{"compound": "reactant adduct in the vapor-phase protolysis step W(OH)F5 + H2O → W(OH)2F4 + HF", "system": "spin-zero state", "method": "r²SCAN-D4//ωB97X-D3(BJ)", "remark": "not checked against measurements", "ΔH_298 with respect to the isolated reactants [kJ mol⁻¹]": -48.3}